Simulation summary

Task: estimate the rev-vdW-DF2 result for HCN adsorbate on Ni2Al3(10-11), Al-terminated.
Answer: shortest C–Al bond length between adsorbate and surface 2.00 Å, shortest N–Al bond length between adsorbate and surface 1.83 Å, intra-adsorbate C–H bond length 1.10 Å and intra-adsorbate C–N bond length 1.46 Å